DFT results

Calculations on the ligand exchange reaction [Ru(H$_2$O)$_6$]³⁺ + CH$_3$S⁻ → [Ru(CH$_3$S)(H$_2$O)$_5$]²⁺ + H$_2$O in water (ligand, in any protonation state: methanethiolate) with ωB97M-V/C-PCM//B3LYP-D4 with no outer waters (remark: the same calculation in ωB97M-V/SMD missed its lab check) yield a log10 of the binding constant at 25 °C of 39.9.
With PBE0-D3(BJ)/SMD//B3LYP-D4 with no outer waters, we obtain for the reaction [Cd(H$_2$O)$_7$]²⁺ + C$_6$H$_5$N$_3$ ⇌ [Cd(C$_6$H$_5$N$_3$)(H$_2$O)$_5$]²⁺ + 2 H$_2$O in aqueous solution (ligand, in any protonation state: benzotriazole) (remark: the same calculation in ωB97M-V/SMD missed its lab check; the method's mean absolute error on like measurements is 8.8 log units) a log10 of the binding constant at 25 °C of 2.4.
Calculations on the uptake of dissolved C$_3$H$_4$N$_2$ by the aqueous [Au(H$_2$O)$_2$]⁺ cation to form [Au(C$_3$H$_4$N$_2$)(H$_2$O)]⁺ with loss of one H$_2$O (ligand, in any protonation state: pyrazole) with DLPNO-CCSD(T)/CBS//B3LYP-D4 plus ωB97M-V/SMD solvation with no outer waters (remark: the same calculation in ωB97M-V/SMD missed its lab check; the method's mean absolute error on like measurements is 9.5 log units) yield a log10 of the binding constant at 25 °C of 12.2.
With PBE0-D3(BJ)/SMD//B3LYP-D4 with no outer waters, we obtain for the aqueous equilibrium [La(H2O)9]³⁺ + C6H5O7³⁻ ⇌ [La(C6H5O7)(H2O)6] + 3 H2O (ligand, in any protonation state: citrate) (remark: the same calculation in ωB97M-V/SMD missed its lab check; the method's mean absolute error on like measurements is 8.8 log units) a log10 of the binding constant at 25 °C of 16.1.